Computed values

According to rev-vdW-DF2, SiI₂OCH₃ on the Si-terminated (101̄2) surface of NbSi₂ (remark: this method missed its lab check; some starts fell apart, so it may be short-lived) has a formation energy with respect to gaseous CH₄, H₂O, SiH₄, HI and H₂ of -2.62 eV.
According to PBEsol, atomic site-swapping disorder in ScAl₃ [Pm3̄m, cubic] (long-range order parameter 0.90, where 1 is ordered and 0 random) has an RMS atomic displacement from lattice sites of 0.04 Å and a largest principal strain against the perfect crystal at equal volume (in any cell, uncertain by up to 2 points) of 0.1 %.
At the CCSD(T)//ωB97X-D3(BJ) level, dissociative ionization of gas-phase YCl₃(C₂H₄) by electron impact to give YCl₂(C₂H₄)⁺ + Cl + 2e⁻ (remark: not checked against measurements) shows a thermodynamic energy threshold E_thr at 0 K of 11.44 eV.
At the r2SCAN+rVV10 on rescaled rev-vdW-DF2 geometries level, O in place of one Ti atom 4.5 Å below the Ti(0001) surface (O relaxes off the site) (remark: the same calculation in rev-vdW-DF2 missed its lab check on pure metals; magnetic, but relaxed without spin) shows an E_sub (O from H₂O(g) − H₂(g), Ti to Ti(s)) of -1.41 eV.
At the r2SCAN with spin–orbit coupling level, Al₅V₂Ge₅ [Cmcm, orthorhombic] (r2SCAN structure, axes a < c < b) shows a ballistic-limit conductance per cross-sectional area, current crossing the (001) plane of 0.284 ×10¹⁵ S/m², a ballistic-limit conductance per cross-sectional area, current crossing the (100) plane of 0.196 ×10¹⁵ S/m², a ballistic-limit conductance per cross-sectional area, current crossing the (010) plane of 0.248 ×10¹⁵ S/m², a ballistic-limit conductance per cross-sectional area, current crossing the (110) plane of 0.212 ×10¹⁵ S/m², a ballistic-limit conductance per cross-sectional area, current crossing the (101) plane of 0.222 ×10¹⁵ S/m² and a ballistic-limit conductance per cross-sectional area, current crossing the (011) plane of 0.274 ×10¹⁵ S/m².
According to r2SCAN+rVV10, P_S substitutional impurity in free-standing monolayer GeS with a puckered honeycomb lattice (remark: a lower bound, as the guest's own compounds aren't counted; not checked against measurements) has an E_form (neutral), Ge-rich, P from black P of 1.42 eV and an E_form (neutral), S-rich, P from black P of 1.74 eV.
According to rev-vdW-DF2, a parallel bilayer of H-MoTe2 in AbA AbA stacking (at -2% biaxial strain, sites lettered from the bottom, anions in capitals) (remark: not checked against measurements; sensitive to the choice of valence shells) has an energy relative to AbA BcB stacking of 83.95 meV per unit cell and a vdW gap d_vdW (atomic plane to atomic plane) of 4.170 Å.
According to r2SCAN, Ru₃La₂Ge₅ [Ibam, orthorhombic] (r2SCAN structure, axes c < a < b) has a ballistic-limit conductance per cross-sectional area, current crossing the (111) plane of 0.112 ×10¹⁵ S/m².
At the RPBE at r2SCAN's lattice level, antisite nitrogen on the silicon sublattice in beta-Si₃N₄ [P6₃/m, hexagonal] (charge 0, C1 symmetry, local vibrational mode: the highest of 3 found about its light atoms, mostly of atoms other than the defect's N, in a phonon gap) (remark: its lab check passed, but had no case like this; further local modes may be missing) shows a mode frequency (harmonic) of 830 cm^-1.
According to r2SCAN, an O atom (bonded to 2 In and 2 Zn; 3.93 Å from the defect) at an O vacancy (charge +2; the missing O was bonded to 2 Ga and 1 Zn; nearest metals Zn at 1.6 Å, Ga at 2.3 Å, Ga at 2.3 Å, Ga at 2.6 Å and Ga at 3.2 Å) in am-InGaZnO₄ (remark: such values missed their lab check; a learned potential made the glass) has a nuclear quadrupole coupling constant C_Q of ¹⁷O of 3.30 MHz and an electric-field-gradient (EFG) asymmetry η of 0.19.
According to r2SCAN ΔSCF on r2SCAN+rVV10 geometries, a C atom (bonded to 3 H and Ga; C-Ga 1.97 Å) of intact adsorbed GaMe3 on OH-terminated m-HfO₂(1̄11) (terminal OH: 2.3 nm⁻², bridging OH: 2.3 nm⁻²) (coverage 0.76 per nm²) (remark: its lab check passed, but had no case like this) has an EB(C 1s) (adsorbate-free surface E_vac = 0, calibrated to one experimental line) of 288.33 eV.
At the r2SCAN + transition-state theory with r2SCAN vibrations level, the Al vacancy on the Al/Ru-terminated (110) surface of Os₂Al₃-type Ru₂Al₃ (ideal cut) (remark: this method missed its lab check on pure metals' adatoms; its lowest form is Ru vacancy plus Ru on Al's site; this ideal face wouldn't be stable in equilibrium; uses lower magnetic states in which it wasn't relaxed) shows a log10 D_defect (cm²/s) at 300 °C, ∥ [1̄10] of -8.5, a base-10 logarithm of the surface mass-transport coefficient δD in cm³ s⁻¹ in the [1̄10] direction at 100 °C, stoichiometric material of -43.1, a base-10 logarithm of the surface mass-transport coefficient δD in cm³ s⁻¹ in the [1̄10] direction at 300 °C, stoichiometric material of -31.4 and a base-10 logarithm of the surface mass-transport coefficient δD in cm³ s⁻¹ in the [1̄10] direction at 400 °C, stoichiometric material of -28.1.
At the r2SCAN+rVV10 level, the reaction O-H* + Ru(C6H6)(chd) → O-Ru(C6H6)(chd·H)* (Ru(C6H6)(chd) = (benzene)(1,3-cyclohexadiene)ruthenium) on amorphous Ta₂O₅ surface bearing 4.7 OH groups per nm² (1.27 nm² cell) (remark: this method missed its lab check on barriers; a lower path may exist; one patch of a glass that a learned potential made; the slab has a lower form) shows a ΔE‡ (from the adsorbed state) of 0.63 eV and an apparent barrier (transition state vs. separated reactants) of -0.61 eV.
According to rev-vdW-DF2 on r2SCAN+rVV10 geometries, one Ar atom in amorphous hydrogenated silicon nitride (SiN:H) with 20 atomic percent hydrogen (simulation cell Si₄₄N₆₂H₂₆) (remark: not checked against measurements; the glass is a bond-switching model) has an E(host + gas) − E(host) − E(free gas) at the most stable site (median of 5 cells) of 0.30 eV.
According to rev-vdW-DF2, Al(CH₃CH(CH₂)CH₃)2F adsorbed on the Al/Ni-terminated NiAl(110) surface (remark: this method missed its lab check on binding energies) has a harmonic ΔG_ads at 200 °C, 10 Pa of -0.30 eV, a harmonic ΔG_ads at 300 °C, 10 Pa of 0.00 eV and a harmonic ΔG_ads at 400 °C, 10 Pa of 0.29 eV.
At the ωB97M-V/SMD//B3LYP-D4 level, the aqueous cleavage of the B-O bond of B(OH)2-OSi(OH)3 (a cluster model of borosilicate glass) by NH2OH (by its O) (3 further explicit waters, etchant at 1 mol/L, associative path) (remark: this method missed its lab check) shows a maximum Gibbs energy rise from the reactants or any minimum to a later transition state at 25 °C of 49.6 kJ/mol, a log₁₀(k_TST/s⁻¹) per bond (25 °C, [etchant] = 1 M) of 4.1 and a log10 of the bimolecular Eyring rate constant per bond (L mol⁻¹ s⁻¹, 25 °C, dilute limit) of 4.1.
According to LDA, polar orthorhombic (Pca21) HfO2 with Ce on 6.25% of the cation sites ((111) film at -3% biaxial strain, one quasi-random Hf30Ce2O64 cell, uniform polarization reversal with the polar and spacer layers swapping roles) (remark: the same calculation in r2SCAN+rVV10 missed its lab check; real films switch at far lower fields) has an intrinsic Ec from the steepest slope of the path (forward) of 9.0 MV/cm and an ideal coercive field from the steepest point of the switching energy profile, backward of 9.1 MV/cm.
According to ωB97X-D3(BJ), gaseous GaMe(OEt) (name: ethoxo(methyl)gallium) has a distance from the gallium centre to a ligand carbon atom of 1.992 Å, a Ga–O separation of 1.801 Å and an angle subtended at Ga by C and O of 113 °.
According to PBE0-D3(BJ), gaseous BCl2(NMe2) has a dipole moment of 3.11 D, an orbital energy of the HOMO of -7.56 eV, a theoretical HOMO-LUMO energy gap of 7.26 eV, a zero-point vibrational energy of 237.5 kJ/mol, an absolute entropy at 298 K (standard state) of 354 J/(mol K) and a harmonic IR peak position of the most intense band of 955 cm^-1.
According to r2SCAN on HSE06 geometries, interstitial titanium in GaN (charge +3, spin 1/2, about Cs symmetry, nucleus: Ti with 6 N at 1.83 to 2.68 Å and 5 Ga at 2.46 to 2.58 Å, part of the defect and with the most spin) has a Voronoi spin population of the atom of 0.812 electrons.
According to harmonic transition-state theory on r2SCAN+rVV10//rev-vdW-DF2, (CH₃)₃CNH₂(ads) → CH₃C(CH₂)(CH₃)NH₂(ads) + H(ads) on Mo(110) at a PF₃ precoverage of 3.6 nm⁻² (1.12 nm² cell) (remark: the same calculation in rev-vdW-DF2 missed its lab check on clean surfaces' barriers; any barrier to entering the layer is left out; may be too fast, as any rise to the separated fragments isn't counted) has a log10 γ (reaction probability per gas-phase collision with the surface, no blocking by the layer, 300 °C) of 0.0.
At the HISS level, N occupying the oxygen site in amorphous 2:1:3 In-Ga-Zn oxide (Fermi level at the conduction band minimum, against ½N2 and ½O2) (remark: a learned potential made the glass; not checked against measurements, and a related check on crystals missed; a single hole may be bound too weakly) shows a std. dev. of formation energy over sites, q = 0 of 0.24 eV.
According to r2SCAN, Si on Sc's site paired with one Sc vacancy in ScSi [Cmcm] (remark: not checked against measurements; its lowest form is 2 × Sc vacancy plus Si interstitial; a lower path may exist) has an a-axis migration volume of 4.7 Å^3, a Vineyard attempt frequency along a of 14 THz and a magnitude of the unstable-mode frequency at the saddle point along the a direction of 2.9 THz.
At the r2SCAN+rVV10//PBE0-D3(BJ) level, the gas-phase reaction CH2F2 → CHF + HF (remark: not checked against measurements) shows a ΔH_rxn at 298 K of 342.7 kJ/mol.
According to r2SCAN-D4/SMD//B3LYP-D4, the aqueous cleavage of the Si-C bond of SiF3-CH2SiH3 (a cluster model of SiC or SiCO) by water (3 further explicit waters, in pure water, associative path) (remark: this method missed its lab check) has a maximum Gibbs energy rise from the reactants or any minimum to a later transition state at 25 °C of 131.9 kJ/mol and a log₁₀(k_TST/s⁻¹) per bond (pure H₂O, 25 °C) of -10.3.
At the r2SCAN on r2SCAN+rVV10 geometries level, a surface Ti atom (bonded to 8 Si, and to N of the adsorbate; level with the adsorbate-free surface's top heavy atom) beside intact adsorbed N2H4 on clean C54-TiSi₂(001) slab (coverage 0.64 per nm²) (remark: the thin slab distorts; the surface is metastable, as it has a lower form) shows an atoms-in-molecules (AIM) charge on Ti in the ground state of 1.33 e and a Bader charge on Ti in the core-hole state, including the charge of the hole of 0.93 e.
According to CCSD(T)//ωB97X-D3(BJ), the gas-phase dissociative ionization e⁻ + SO2I2 → SOI2 + O⁺ + 2 e⁻ (remark: not checked against measurements) has a thermodynamic energy threshold E_thr at 0 K of 17.45 eV.
According to HSE06, an O vacancy with one H inside, in amorphous InGaO (cation ratio In:Ga = 1:1) (Fermi level at the conduction band minimum, against ½O2 and ½H2) (remark: a learned potential made the glass; not checked against measurements; some of its traps are shallow in r2SCAN, and may ionise in a larger cell) has a std. dev. of formation energy over sites, q = -1 of 0.47 eV.
According to HSE06-D3(BJ)//r2SCAN+rVV10, the reaction Ge (adatom) + Si (top layer) → Ge (top layer) + Si (adatom) (an adatom's exchange into the top layer) on clean, fully strained Si₀.₅Ge₀.₅(001)-2×1, lattice-matched in plane to Si (strain −2.0%) (2.36 nm² cell) (remark: not checked against measurements; one random arrangement of the alloy) has a reaction energy, E(products) − E(reactants) of 0.28 eV.
At the r2SCAN level, an O atom (bonded to 3 In; 3.07 Å from the defect) at an O vacancy (charge 0; the missing O was bonded to 3 In and 1 Zn; nearest metals Zn at 1.9 Å, In at 2.0 Å, In at 2.1 Å, In at 2.3 Å and In at 3.7 Å) in In-Ga-Zn oxide (amorphous, 4:1:1 metal atomic ratio) (remark: not checked against measurements; a learned potential made the glass; it may ionize in a larger cell; with the core hole its sign may differ) shows a ΔEB(O 1s, initial state) with respect to the pristine-film O average of -0.58 eV and a change in the atom's initial-state O 1s binding energy on introducing the defect of 0.21 eV.
According to ωB97M-V/SMD//B3LYP-D4, the [Ga(OH)₃-OSi(OH)₃]⁻ + HF₂⁻ reaction (Ga–O bond cleavage, aqueous, cluster model of Ga silicate) (3 further explicit waters, etchant at 1 mol/L, a path on which the metal first binds the new group) (remark: this method missed its lab check; continuum solvation is poor at so high a charge; the metal has fewer neighbors than in many solids, so may react far more easily than its film; the metal may hold too few waters; ωB97M-V's barriers on metals are below measured ones; forms with a further bridge, which can be much lower, were left out) has a maximum Gibbs energy rise from the reactants or any minimum to a later transition state at 25 °C of 42.7 kJ/mol and a log₁₀(k_TST/s⁻¹) per bond (25 °C, [etchant] = 1 M) of 5.3.
According to r2SCAN+rVV10, MoCl5 adsorbed on a full inhibitor layer of isopropanol (bound by iPrOH → C3H7O* + ½ H2; 4.0 per nm²) on clean tungsten (110) surface (1.48 nm² cell) (remark: not checked against measurements; the inhibitors move aside, over an unknown barrier) has an E_ads of the molecule (negative = bound) of -4.99 eV.